First-principles data

Q: What does DFT (r2SCAN) give for P substituting for Se (3-fold site) in RbTlCdSe2 (rubidium thallium cadmium selenide) (space group C2/m) (1 out of 12)?
A: The unit-cell edge length a is 17.77 Å, the length of lattice vector b is 4.451 Å, the c-axis length is 9.875 Å, the average distance from the dopant site to its 3 nearest neighbors is 2.639 Å and the relative change in volume per atom is -0.986 %.

Task: estimate the DFT (r2SCAN) result for the (110) surface of Fe-Rh-Zn compound Fe4Rh5Zn (space group P4/mmm) (8.4 Å thick film).
Answer: calculated E_gap 0.00 eV

Q: What does DFT-PBEsol give for Zr substituting for Ti in Ti-Ir-Co compound TiIrCo2 (space group P4/mmm) (1 out of 8)?
A: The DOS within ~0.4 eV of EF is 1.157 states/eV per atom.

Q: What does SevenNet-0+D3(BJ) (machine-learned potential) give for Si substituting for Ga (site 3 of 3) in InGa5P6 (indium gallium phosphide) (space group Pmm2) (1 out of 10)?
A: The substitution energy is 0.40 eV.

Q: What does optB88-vdW give for a neutral S-site vacancy (site 1 of 5) in a sheet of Ta2Mo3S10 (tantalum molybdenum sulfide) (30 atoms per supercell)?
A: The work function φ is 5.86 eV.

Q: What does AM05 give for In substituting for Zn (next to 3 Hf, 8 Ni and 3 Zn) in Hf-Ni-Zn compound HfNi3Zn2 (space group P-3m1) (1 out of 12) (remark: doubtful: it includes the strain energy of another functional's geometry)?
A: The substitution energy is 0.30 eV.

Task: estimate the HSEsol result for VCu3O6 (vanadium copper oxide) (space group Cmc2_1).
Answer: maximum local spin moment 0.751 Bohr magnetons

Q: What does DFT (r2SCAN) give for Co substituting for Si in α-FeSi2 (1 out of 16)?
A: The unit-cell edge length a is 2.671 Å, the c-axis length is 5.146 Å, the average distance from the dopant site to its 5 nearest neighbors is 2.444 Å and the relative change in volume per atom is 0.083 %.

Task: estimate the DFT (r2SCAN) result for a neutral Hf-site vacancy (next to 12 Co, 3 Cr and 1 Hf) in Hf-Cr-Co compound Hf3CrCo8 (space group R3m) (36-atom supercell, elemental reference states).
Answer: defect formation enthalpy ΔHf 3.84 eV

Task: estimate the DFT-PBEsol result for Ag2Zn2Sn (space group P4/mbm).
Answer: V/N 17.7 A^3/atom

Task: estimate the DFT-PBEsol result for the (010) surface of Sc3NO3 (space group P2_1/m) (4.7 Å thick film).
Answer: CBM depth below vacuum 2.95 eV

Q: What does DFT-PBEsol give for the (100) surface of Ba2Si3O8 (space group P21/c) (12.4 Å film)?
A: The surface formation energy is 0.63 J/m2.